Ba3Ca2Bi2O2 [P-4m2, no. 115] by DFT (r2SCAN) => cell volume per atom 30.6 Å3/atom